Simulation summary

We ran r²SCAN on tetragonal LaRh₂PdB (space group P4/mmm, no. 123) and found that its volume is 15.8 Å³ per atom.